First-principles data

When LaGeBi in Cmcm is calculated with r2SCAN+rVV10, the La 5d partial density of states at the Fermi level per eV per La atom is 0.31, the La 4f partial density of states at the Fermi level per eV per La atom is 0.069, the Ge 4s partial density of states at the Fermi level per eV per Ge atom is 0.009, the Ge 4p partial density of states at the Fermi level per eV per Ge atom is 0.17, the Bi 6s partial density of states at the Fermi level per eV per Bi atom is 0.029 and the Bi 6p partial density of states at the Fermi level per eV per Bi atom is 0.24. We ran r²SCAN on KLi$_{2}$Au$_{2}$As$_{2}$ in R$\bar{3}$m and found that its reflectance at 450 nm is 26 %, its reflectance at 550 nm is 37 %, its reflectance at 633 nm is 39 % and its reflectance at 650 nm is 39 %. When Mg(XeF$_{2}$)$_{2}$(AsF$_{6}$)$_{2}$ in Pbam is calculated with r2SCAN+rVV10, the shear modulus is 9.0 GPa, the Young modulus is 22.6 GPa, the Poisson ratio is 0.26, the volumetric mass density is 3.70 g/cm^3, the bulk modulus under hydrostatic loading is 13.8 GPa and the universal anisotropic index is 1.3. We ran r²SCAN on Ca$_{3}$Zn$_{2}$ in P4$_{2}$/mnm and found that its first-neighbor distance r(Zn–Zn) is 2.74 Å and its distance between the nearest calcium and zinc atoms is 3.13 Å. We ran r²SCAN on RbFe$_{2}$S$_{3}$ in Cmcm and found that its shear modulus is 11.7 GPa, its Young modulus is 29.1 GPa, its Poisson ratio is 0.25, its volumetric mass density is 3.35 g/cm^3, its bulk modulus under hydrostatic loading is 16.8 GPa and its universal anisotropic index is 1.8. When Rb$_{2}$Cu$_{2}$GeCl$_{6}$ in C2/m is calculated with r2SCAN+rVV10, the computed direct band gap is 1.98 eV. When LaTaO4 in I41/a is calculated with r²SCAN, the energy offset between the first and second valence bands is 0.00 eV. We ran r²SCAN on Sc$_{3}$CuGa$_{3}$Ge$_{2}$ in P$\bar{6}$2m and found that its ε$_{2}$^inter(0.5 eV) is 27, its ε$_{2}$^inter(0.75 eV) is 22, its ε$_{2}$^inter(1 eV) is 33, its ε$_{2}$^inter(1.25 eV) is 41, its ε$_{2}$^inter(1.5 eV) is 33 and its ε$_{2}$^inter(2 eV) is 24.